* HfZr₄Ag [No. 123]: PBEsol lowest optical phonon at the zone centre (negative if imaginary) 56.66 cm⁻¹